First-principles data

With PBEsol, we obtain for diffusion of the Ni self-interstitial along the (110) twin boundary in MnP-type NiSi (remark: not checked against measurements) a migration barrier along [001] of 1.27 eV.
Calculations on the Al₃Lu(100) surface Lu vacancy (L12, Al/Lu-terminated) (lowest-energy termination, no surface reconstruction) with RPBE (remark: the same calculation in r2SCAN missed its lab check on pure metals' adatoms) yield a migration energy of 2.16 eV and an activation energy Q for diffusion, formation plus migration, at exact stoichiometry and 300 °C of 2.66 eV.
With HSE06, we obtain for migration of the Zn interstitial in HZO (HfZrO₄) in Pc, monoclinic (an ordered alloy, path: the lowest for long-range travel along one line, charge 0) (remark: not checked against measurements) a migration energy of 1.68 eV.
With RPBE, we obtain for diffusion of the Ni self-interstitial along the Σ5 (310)[001] symmetric tilt grain boundary in fluorite NiSi2 (remark: not checked against measurements; the defect's lowest form includes an antisite, and might come apart) a migration barrier along [13̄0] of 1.30 eV.
Calculations on vacancy-assisted Na migration in tungsten disilicide (WSi₂) in I4/mmm, tetragonal (substituting for Si, as a complex with a vacant Si site) with RPBE on r2SCAN geometries (remark: not checked against measurements; activation energies built on it missed their lab check) yield an in-plane migration barrier, (001) plane of 0.96 eV, an Em (3D), upper bound of 1.70 eV and an energy of the highest solute–vacancy exchange transition state above the lowest-energy solute–vacancy pair of 0.22 eV.
Calculations on diffusion of the Ni vacancy along the coincidence interface of NiAl(110) with bcc Ta(110) (CSL-type match of 2:3 surface cells, in-plane rotation 0°, Ta strain 0.1% and 0.1%) with PBEsol (remark: the same calculation in r2SCAN missed its lab check; an idealized interface; may depend on the cell's width) yield a migration barrier along [11̄0] of 1.97 eV, a minimum migration barrier over directions, relative to the bulk value of -1.33 eV and a migration barrier in the easiest direction minus the bulk's, plus the segregation energy of -1.31 eV.
With PBEsol, we obtain for Al_Ti–V_Ti defect complex in titanium trialuminide (Al₃Ti) in I4/mmm, tetragonal (D0_22 structure) (remark: the same calculation in r2SCAN missed its lab check on diffusion in compounds) an activation energy for migration within the ab plane of 3.08 eV, a Q⊥c (formation plus migration), stoichiometric crystal at 300 °C of 5.72 eV, a diffusion barrier within the basal plane with the lowest metastable state along the pathway as the energy zero of 2.91 eV, a migration barrier along c of 4.17 eV, an Ea of diffusion along [001], formation energy included, stoichiometric material at 300 °C of 6.81 eV and an activation energy for c-axis migration, measured from the lowest-lying metastable configuration on the path of 4.00 eV.
With optB86b-vdW on r2SCAN geometries, we obtain for Cu migration by the vacancy mechanism in TaC in Fm-3m (on C's site, paired with a vacancy of C) (remark: not checked against measurements; activation energies built on it missed their lab check) a migration barrier in all three dimensions of 2.85 eV and an energy of the highest solute–vacancy exchange transition state above the lowest-energy solute–vacancy pair of 2.79 eV.